formula	space group	case	theory	remark	result
SiO₂ (amorphous, 4.1 surface OH per nm²)	-	surface O atom (bonded to Si, and to Ge of the adsorbate; 0.7 Å below the adsorbate-free surface's top heavy atom; one of 2 alike) beside the adsorbed product of the step O-H* + O-GeF3* → (O)2GeF2* + HF (earlier: GeF4 binds at O-H and loses F as HF), adsorption density 0.69 nm⁻²	r2SCAN on r2SCAN+rVV10 geometries	one small patch, and a learned potential made the glass; the surface is metastable, as it has a lower form; the product may have lower forms	atoms-in-molecules (AIM) charge on O in the ground state -1.45 e; Q_Bader of O (final state, incl. core-hole charge) -0.81 e; initial-state ΔBE(O 1s) range across like atoms (max − min) 0.16 eV
p(2×2) asymmetric-dimer phase of clean Si₀.₅Ge₀.₅(100)	-	O atom (bonded to H and O) of intact adsorbed H2O2, adsorption density 0.82 nm⁻²	r2SCAN on r2SCAN+rVV10 geometries	one random arrangement of the alloy; at best metastable, as a reacted form is lower	atoms-in-molecules (AIM) charge on O in the ground state -0.54 e
hexagonal lanthanum oxide	-	point defect Hf_La, charge +1, on the O site with 4 La at 2.37 to 2.45 Å, atom: O with 4 La at 2.30 to 2.57 Å and 3 O at 2.85 to 2.87 Å, part of the defect	r2SCAN meta-GGA	-	QTAIM atomic charge of O in the ground state -1.35 e
beta-gallium oxide	-	(S_O + Zn_Ga) complex, charge +1, on the O site with 3 Ga at 1.84 to 1.94 Å and the Ga site with 6 O at 1.94 to 2.07 Å, atom: O with 1 S at 1.71 Å and 2 Ga at 1.96 to 2.18 Å, 1.7 Å from the defect	r2SCAN meta-GGA	-	QTAIM atomic charge of O in the ground state -1.16 e; defect-induced change in the Bader charge on oxygen 0.14 e
orthorhombic Hf₀.₅Zr₀.₅O₂ sandwiched between two TiN(111) electrodes with 5.6 extra O/nm²	-	O atom (bonded to 2 Ti at 2.02 Å and 2 Zr at 2.08 to 2.80 Å; 2.3 Å from the defect's centre; 1.4 Å outside the electrode's outer plane that the polarization points away from) at interstitial F (2.1 Å into the orthorhombic Hf0.5Zr0.5O2 from the electrode's outer plane that the polarization points away from) in a stack	r2SCAN meta-GGA	one small model of the interface; the oxide has a head-to-head domain wall	oxygen net charge from Bader partitioning of the ground-state density -1.32 e
zirconium silicate (ZrSiO₄)	I4₁/amd, No. 141	(F_O + V_O) complex, defect charge of +3	r2SCAN meta-GGA	-	q_Bader(O) for one atom 3.2 Å from the defect center (higher of 2 distinct values at this distance) -1.48 e; average partial charge from Bader analysis of 2 oxygen atoms 3.3 Å away from the defect center -1.48 e; atoms-in-molecules (AIM) charge of one oxygen atom 3.5 Å from the defect's center -1.48 e; average partial charge from Bader analysis of 2 silicon atoms 3.6 Å away from the defect center 3.18 e; atoms-in-molecules (AIM) charge of one zirconium atom 3.7 Å from the defect's center 2.77 e; atoms-in-molecules (AIM) charge of one zirconium atom 3.8 Å from the defect's center 2.72 e
bare m-HfO₂(001) surface	-	O atom (bonded to H and C, and to Hf of the surface; donating an H bond to O) of intact adsorbed hexafluoroacetylacetone (enol), adsorption density 0.95 nm⁻²	r2SCAN on r2SCAN+rVV10 geometries	the surface is metastable, as it has a lower form; at best metastable, as a reacted form is lower; a bond of the surface opens	atoms-in-molecules (AIM) charge on O in the ground state -1.21 e; Q_Bader of O (final state, incl. core-hole charge) -0.74 e; extra electrons in the adsorbate's Bader volumes with the core hole relative to the ground state (overestimate of charge transfer) 0.30
monoclinic zirconia	-	(Nb_Zr + Sc_Zr) complex, charge 0, atom: O with 1 Nb at 1.88 Å, 1 Sc at 2.17 Å and 1 Zr at 2.22 Å, 1.9 Å from the defect	r2SCAN meta-GGA	-	QTAIM atomic charge of O in the ground state -1.19 e; defect-induced change in the Bader charge on oxygen 0.11 e
silicon carbide (SiC)	P6₃mc, No. 186	one O atom replacing one C atom at the (3,1)-type single Shockley SF on (0001), 4H, Zhdanov sequence towards the Si face, q = 0	r2SCAN (VASP)	-	Bader charge on O at the site closest to the fault plane -1.7 e; distance from O on the site closest to the fault plane to its nearest Si neighbor 1.676 angstrom; distance of the O atom from its nominal position when occupying the site nearest the fault plane 0.70 angstrom; oxygen Bader net charge away from the fault (bulk-like site) -1.7 e; smallest oxygen–silicon separation well away from the fault 1.676 angstrom; distance of the O atom from its ideal site in the bulk-like region far from the fault 0.70 angstrom
amorphous InGaZnO4 with 6.9 OH per nm²	-	surface O atom (bonded to Ga and Zn, and to Sn of the adsorbate; 0.7 Å below the adsorbate-free surface's top heavy atom) beside the adsorbed product of the step O-Sn(NMe2)3* + H2O → O-Sn(NMe2)2(OH)* + HNMe2 (earlier: Sn(NMe2)4 binds at O-H and loses NMe2 as HNMe2), coverage 0.86 per nm²	r2SCAN on r2SCAN+rVV10 geometries	one small patch, and a learned potential made the glass; the surface is metastable, as it has a lower form; the product may have lower forms	atoms-in-molecules (AIM) charge on O in the ground state -1.25 e; Q_Bader of O (final state, incl. core-hole charge) -0.78 e
HZO (HfZrO₄)	Pc, No. 7	(Ga_Hf + La_Zr) complex, polar orthorhombic phase, Hf and Zr in alternate (001) planes, charge -2, atom: O with 1 Ga at 1.88 Å, 1 Zr at 2.05 Å and 1 La at 2.27 Å, 1.9 Å from the defect	r2SCAN meta-GGA	-	QTAIM atomic charge of O in the ground state -1.31 e; defect-induced change in the Bader charge on oxygen 0.01 e
Ta2C	P-3m1	O migration by the interstitial mechanism, at the highest saddle for diffusion within the (001) plane, O next to 3 Ta and 1 C	r2SCAN meta-GGA	-	partial charge on oxygen from Bader analysis -1.30 e; volume of the O atom's Bader basin 9.1 Å^3
hydroxylated ZnO(101̄0) surface of wurtzite with 3.0 terminal OH, 3.0 bridging OH and 3.0 H₂O molecules per nm²	-	surface O atom (bonded to H and 3 Zn; donating an H bond to O; 1.7 Å below the adsorbate-free surface's top heavy atom) beside reacted HCOOH (split into CHO2 (on Zn) and H (on O)), adsorption density 0.75 nm⁻²	r2SCAN on r2SCAN+rVV10 geometries	other products may be lower	atoms-in-molecules (AIM) charge on O in the ground state -1.33 e; Q_Bader of O (final state, incl. core-hole charge) -0.88 e
β-Si3N4(0001) with 6.0 Si-H and 6.0 NH per nm²	-	O atom (in HO2; bonded to O, and to Si of the surface) of reacted O2 (turned into HO2 (with H from the slab, on Si)), adsorption density 0.67 nm⁻²	r2SCAN on r2SCAN+rVV10 geometries	other products may be lower; less sure, as electrons probably drifted into a level that the hole pulls down	Q_Bader of O (final state, incl. core-hole charge) -0.48 e; extra electrons in the adsorbate's Bader volumes with the core hole relative to the ground state (overestimate of charge transfer) 0.36
AlN(0001), with three F for every four top Al atoms	-	O atom (bonded to C, and to Al of the surface) of intact adsorbed acetylacetone (enol), coverage 1.00 per nm²	r2SCAN on r2SCAN+rVV10 geometries	the slab has an unscreened polarization field; a bond of the surface opens	atoms-in-molecules (AIM) charge on O in the ground state -1.37 e; Q_Bader of O (final state, incl. core-hole charge) -0.80 e; extra electrons in the adsorbate's Bader volumes with the core hole relative to the ground state (overestimate of charge transfer) 0.13
Si(100)-(2×1) with every dimer capped by one OH and one H, the OH groups aligned on one side of the row	-	surface O atom (bonded to H and Si, and to In of the adsorbate; donating an H bond to O; 0.1 Å below the adsorbate-free surface's top heavy atom) beside intact adsorbed InCl3, adsorption density 0.85 nm⁻²	r2SCAN on r2SCAN+rVV10 geometries	the surface is metastable, as it has a lower form	atoms-in-molecules (AIM) charge on O in the ground state -1.47 e; Q_Bader of O (final state, incl. core-hole charge) -0.92 e